DFT results

formula; space group; case; functional; remark; result
wurtzite aluminium nitride; No. 186; defect pair of substitutional Zr on the Al site and substitutional Zr on the Al site, charge -1, spin 1/2, about Cs symmetry, nucleus: Al with 4 N at 1.83 to 1.90 Å, 3.25 Å from the atom with the most spin, mean of 2 alike; PBEsol on HSE06 geometries; -; "²⁷Al quadrupolar coupling constant -3.16 MHz; spin density integrated over the atom's Voronoi cell 0.005 electrons"
α-Al2O3; R-3c; Ge on Al's site next to N on O's site, charge +1, spin 1/2, about C1 symmetry, nucleus: Al with 5 O at 1.82 to 1.98 Å and 1 N at 2.05 Å, 2.05 Å from the atom with the most spin; r2SCAN on HSE06 geometries; the sign means little, as η is near 1; ²⁷Al quadrupolar coupling constant -3.66 MHz